First-principles data

With PET-OMat-S (machine-learned potential), we obtain for Sc4PdPtAl2 (Pmm2) a bulk modulus K of 86 GPa. Calculations on Sn4CdSe2Te3 (R3m) with MACE-MPA-0 (machine-learned potential) yield a bulk modulus K of 33 GPa.